Calculated properties

compound, space group, method, result
W3Mo5, "Cmmm, no. 65", r2SCAN, "plasma frequency 7.41 eV; root mean square (RMS) electron velocity on the Fermi surface 8.05 ×10⁵ m/s; interconnect figure of merit ρλ 7.52 ×10⁻¹⁶ Ω m²; ħω_p,min 7.32 eV; maximum plasma frequency 7.52 eV; ρ × λ (best axis) 7.29 ×10⁻¹⁶ Ω m²"
skutterudite Sn3Ir2Te3, -, r2SCAN+rVV10 shifted to the HSE06 gap, refractive index for 589 nm light polarised normal to the c axis 4.94; c-axis refractive index at 589 nm 4.90